{"compound": "monoclinic gallium sesquioxide", "system": "Ca_Ga-V_O pair, charge +1, on the Ga site with 4 O at 1.84 to 1.87 Å, the O site with 3 Ga at 1.84 to 1.94 Å and the Ga site with 6 O at 1.94 to 2.07 Å, atom: Ca with 5 O at 2.15 to 2.40 Å, part of the defect", "method": "PBEsol ΔSCF on r2SCAN geometries", "remark": "such values missed their lab check, which had only other elements", "Ca 2p core-level binding energy shift relative to substitutional Ca on the Ga site in charge state -1 [eV]": 1.71}